DFT results

Ir₃NiAu (space group #13), m/n superlattice, m = 2, n = 2 / PBEsol+DMFT / largest long-lived d-shell local moment in the paramagnetic state 0.276 Bohr magnetons / maximum instantaneous local moment of a d shell 1.039 Bohr magnetons / quasiparticle mass enhancement 1.288